[DFT (r2SCAN)] Ge atom dissolved interstitially in amorphous Si2N2O, charge state 0, averaged over the lowest-energy site in each cell (remark: not checked against measurements; a learned potential made the glass; the guest binds to a flaw of the glass in some cells): E_sol (ref. bulk Ge) = 1.58 eV, E_sol vs. isolated Ge atom = -2.30 eV
[optB86b-vdW on r²SCAN geometries] IrSi in Pnma, Bi on Ir's site, rich limits set by the pure elements or spontaneous vacancies, ignoring other compounds (remark: not checked against measurements): solution energy of Bi under Ir-rich conditions, relative to bulk Bi = 3.82 eV, solution energy of Bi under Si-rich conditions, relative to bulk Bi = 2.53 eV
[optB86b-vdW on r²SCAN geometries] Ta4N5 in I4/m, Ir on Ta's site (remark: not checked against measurements): dissolution energy of Ir with elemental bulk Ir and Ta as reference states = 5.69 eV
[PBEsol on r²SCAN geometries] VN in P-6m2, Cd on V's site, rich limits set by the pure elements or spontaneous vacancies, ignoring other compounds (remark: not checked against measurements; a structure wasn't relaxed in its final electronic state): solution energy of Cd under V-rich conditions, relative to bulk Cd = 7.04 eV, solution energy of Cd under N-rich conditions, relative to bulk Cd = 4.28 eV